{"compound": "ZrO2", "space_group": "P42/nmc", "system": "Rh on Zr's site, with the pure elements as reservoirs", "method": "r2SCAN with HSE06 band edges", "remark": "not checked against measurements", "formation energy (E_F = E_g/2) [eV]": 10.01, "equilibrium charge state for a mid-gap Fermi level [e]": -1}
{"compound": "zincblende boron arsenide", "system": "substitutional chromium on the boron site, chemical potentials referenced to the elemental phases", "method": "rev-vdW-DF2 with HSE06 band edges", "remark": "not checked against measurements", "formation energy (E_F = E_g/2) [eV]": 3.24, "equilibrium charge state for a mid-gap Fermi level [e]": 0.00}
{"compound": "Si2ON2", "space_group": "Cmc21", "system": "Er on Si's site, with the pure elements as reservoirs", "method": "rev-vdW-DF2 with HSE06 band edges", "remark": "not converged with the cell's size; the guest's 4f shell is frozen; not checked against measurements", "formation energy (E_F = E_g/2) [eV]": 1.12, "equilibrium charge state for a mid-gap Fermi level [e]": -1}
{"compound": "rhombohedral BaTiO3", "space_group": "R3m", "system": "Ga on Ti's site, with the pure elements as reservoirs", "method": "HSE06", "remark": "a hybrid suits this metal reservoir poorly; not checked against measurements", "formation energy (E_F = E_g/2) [eV]": 5.12, "equilibrium charge state for a mid-gap Fermi level [e]": -1, "formation energy (charge +1, Fermi level at VBM) [eV]": 5.88, "formation energy (charge -1, Fermi level at VBM) [eV]": 7.26}
{"compound": "α-tin monoxide", "space_group": "P4/nmm, No. 129", "system": "substitutional niobium on the tin site, chemical potentials referenced to the elemental phases", "method": "rev-vdW-DF2 with HSE06 band edges", "remark": "an unsure finite-size correction; not checked against measurements", "formation energy (E_F = E_g/2) [eV]": 0.14, "equilibrium charge state for a mid-gap Fermi level [e]": 1}
{"compound": "cuprite (copper(I) oxide)", "system": "substitutional cadmium on the copper site, chemical potentials referenced to the elemental phases", "method": "HSE06", "remark": "not checked against measurements", "formation energy (E_F = E_g/2) [eV]": 1.02, "equilibrium charge state for a mid-gap Fermi level [e]": 1, "formation energy (charge +1, Fermi level at VBM) [eV]": 0.01, "formation energy (charge 0, Fermi level at VBM) [eV]": 1.28, "formation energy (charge -1, Fermi level at VBM) [eV]": 3.25}
{"compound": "alpha-Ga2O3", "space_group": "R-3c", "system": "Cl on O's site, with the pure elements as reservoirs", "method": "rev-vdW-DF2 with HSE06 band edges", "remark": "not converged with the cell's size; not checked against measurements", "formation energy (E_F = E_g/2) [eV]": 3.11, "equilibrium charge state for a mid-gap Fermi level [e]": 1}
{"compound": "zincblende Ge0.5Si0.5", "system": "substitutional iron on the germanium site, chemical potentials referenced to the elemental phases", "method": "rev-vdW-DF2 with HSE06 band edges", "remark": "not checked against measurements", "formation energy (E_F = E_g/2) [eV]": 1.61, "equilibrium charge state for a mid-gap Fermi level [e]": 0.00}
{"compound": "wurtzite cadmium sulphide", "space_group": "P6_3mc, No. 186", "system": "substitutional indium on the cadmium site, chemical potentials referenced to the elemental phases", "method": "r2SCAN+rVV10 with HSE06 band edges", "remark": "not checked against measurements", "formation energy (E_F = E_g/2) [eV]": -0.38, "equilibrium charge state for a mid-gap Fermi level [e]": 1}
{"compound": "yttrium aluminum garnet (YAG)", "system": "substitutional erbium on the yttrium site, chemical potentials referenced to the elemental phases", "method": "rev-vdW-DF2 with HSE06 band edges", "remark": "the guest's 4f shell is frozen; not checked against measurements", "formation energy (E_F = E_g/2) [eV]": 0.16, "equilibrium charge state for a mid-gap Fermi level [e]": 0.00}
{"compound": "rhombohedral molybdenum disulphide", "system": "substitutional phosphorus on the molybdenum site, chemical potentials referenced to the elemental phases", "method": "r2SCAN+rVV10 with HSE06 band edges", "remark": "not checked against measurements", "formation energy (E_F = E_g/2) [eV]": 5.06, "equilibrium charge state for a mid-gap Fermi level [e]": -1}
{"compound": "fluorite cerium dioxide", "system": "silicon at an interstitial site, chemical potentials referenced to the elemental phases", "method": "r2SCAN with HSE06 band edges", "remark": "a lower state may be missing; an unsure finite-size correction; not checked against measurements", "formation energy (E_F = E_g/2) [eV]": -2.61, "equilibrium charge state for a mid-gap Fermi level [e]": 4}